Computed values

## pristine Ir(111), Cl atom (bonded to W; Cl-W 2.35 Å) of intact adsorbed WCl6, adsorbed at an areal density of 0.98/nm²
r2SCAN ΔSCF on r2SCAN+rVV10 geometries results
remark: not checked against measurements; at best metastable, as a reacted form is lower; a charge-transfer final state, so the main line may lie higher
core-level Cl 2p3/2 binding-energy shift (relative to Cl bonded to W in gaseous WCl6, after adding the adsorbate-free surface's work function): -2.77 eV
final-state (screening) part of the Cl 2p3/2 shift (relative to Cl bonded to W in gaseous WCl6, after adding the adsorbate-free surface's work function): -1.93 eV